Computed values

At the GGA-PBEsol level, BaFeRhO6 (P312) (at 1.5 GPa) (remark: doubtful) shows a DOS within ~0.2 eV of E_F of 0.246 states/eV per atom, a DOS spin polarization near E_F of 45.19 % and a maximum local spin moment of 1.757 μB. According to LDA, CdZnSe2 (No. 38) has a DOS within ~0.2 eV of E_F of 0.153 states/eV per atom and an average Fermi velocity of 3.969 10⁵ m/s. According to r²SCAN, LuAu2 (No. 191) (uniaxial strain ε = +1.2% along [0001]) has a DOS within ~0.2 eV of E_F of 0.561 states/eV per atom, an average Fermi velocity of 6.253 10⁵ m/s, an E_strain of 1.071 meV atom⁻¹ and a uniaxial stress σ (positive in tension) of 1.284 GPa. According to r²SCAN, Rh2CuAl (No. 10) has a DOS within ~0.2 eV of E_F of 0.577 states/eV per atom. According to r²SCAN, ZrCoNiZn (No. 22) has a DOS within ~0.2 eV of E_F of 0.582 states/eV per atom and an average Fermi velocity of 3.492 10⁵ m/s. At the rVV10 level, HfZrVTe6 (No. 8) shows a DOS within ~0.2 eV of E_F of 0.600 states/eV per atom, a DOS spin polarization near E_F of 64.05 % and a maximum local spin moment of 1.658 μB. According to rMS-RPBEl, CuPt-ordered In2AsSb (R3m) (at 2 GPa) has a DOS within ~0.2 eV of E_F of 0.032 states/eV per atom. According to MVS, MgFePd6 (No. 123) has a DOS within ~0.2 eV of E_F of 0.797 states/eV per atom, a DOS spin polarization near E_F of -30.64 % and a maximum local spin moment of 3.476 μB. In the lab, unstrained Fe (γ, Fm-3m) shows an ordered moment of 0.7 μB (for Fe, neutron diffraction). According to LDA, γ-Fe (uniaxial strain ε = -1% along [110]) has a DOS within ~0.2 eV of E_F of 1.261 states/eV per atom, an average Fermi velocity of 3.257 10⁵ m/s, a DOS spin polarization near E_F of -13.06 % and a maximum local spin moment of 2.326 μB. At the LDA level, Ni5Cu (P4/mmm) shows a DOS within ~0.2 eV of E_F of 1.561 states/eV per atom, a DOS spin polarization near E_F of -73.24 % and a maximum local spin moment of 0.658 μB. At the GGA-PBEsol level, VNi (No. 166) shows a DOS within ~0.2 eV of E_F of 1.036 states/eV per atom, an average Fermi velocity of 3.676 10⁵ m/s and an energy relative to the CsCl-type phase of -49.93 meV atom⁻¹. According to LDA, Sc3Cu2Cd (No. 123) has a DOS within ~0.2 eV of E_F of 0.785 states/eV per atom. According to GGA-PBEsol, NbRuIrCu (No. 47) (biaxially strained by +2.4% in the (001) plane, cell otherwise fixed) has a DOS within ~0.2 eV of E_F of 0.939 states/eV per atom, an average Fermi velocity of 2.856 10⁵ m/s, an E_strain of 26.70 meV atom⁻¹ and an avg. in-plane stress (+ = tension) of 12.53 GPa. At the PBEsol+SOC level, TiTa2Cu (No. 99) shows a DOS within ~0.2 eV of E_F of 1.003 states/eV per atom and an average Fermi velocity of 3.289 10⁵ m/s. At the rMS-RPBEl level, Ba2Au3Sn4As (No. 115) shows a DOS within ~0.2 eV of E_F of 0.409 states/eV per atom. According to TM, Hf2NbTe6 (No. 12) has a DOS within ~0.2 eV of E_F of 0.501 states/eV per atom. According to r²SCAN, HfSi (No. 194) has a DOS within ~0.2 eV of E_F of 0.157 states/eV per atom, an average Fermi velocity of 4.777 10⁵ m/s, a polycrystalline shear modulus in the Voigt-Reuss-Hill approximation of 23.43 GPa, a Hill-averaged Young's modulus of 64.92 GPa, an energy difference ΔE with respect to the Pnma phase of 651.6 meV atom⁻¹ and a ν_H of 0.385. According to r2SCAN+SOC, hexagonal WC (P-6m2) (+2.4% uniaxial strain along [1-100]) has a DOS within ~0.2 eV of E_F of 0.137 states/eV per atom, an E_strain of 11.69 meV atom⁻¹ and a uniaxial stress σ (positive in tension) of 14.80 GPa. According to r²SCAN, AlB2-type VB2 (P6/mmm) (-0.8% biaxial strain in the (0001) plane) has a DOS within ~0.2 eV of E_F of 0.381 states/eV per atom, an average Fermi velocity of 5.116 10⁵ m/s, an E_strain of 2.476 meV atom⁻¹ and an avg. in-plane stress (+ = tension) of -6.425 GPa. According to LAK, AlB3N3As (No. 6) has a DOS within ~0.2 eV of E_F of 0.123 states/eV per atom. At the LDA level, CoNiAgCu (No. 25) shows a DOS within ~0.2 eV of E_F of 1.226 states/eV per atom, an average Fermi velocity of 2.309 10⁵ m/s, a DOS spin polarization near E_F of -69.81 % and a maximum local spin moment of 1.612 μB. According to LDA, Y2GaAl (No. 123) has a DOS within ~0.2 eV of E_F of 0.355 states/eV per atom and an average Fermi velocity of 4.808 10⁵ m/s. At the optB88-vdW level, Hf2NbSi2Ge (Cmmm) (on the lattice of Hf2VSi2Ge) (remark: doubtful) shows a DOS within ~0.2 eV of E_F of 0.464 states/eV per atom. At the GGA-PBEsol level, V6CuTeSe (No. 174) (in the Ti6CuTeSe lattice) shows a DOS within ~0.2 eV of E_F of 1.015 states/eV per atom.